{"compound": "Nb5Pd2", "space_group": "I4/mmm", "method": "HSE", "density of states within about 0.4 eV of the Fermi level [states/eV per atom]": 0.705}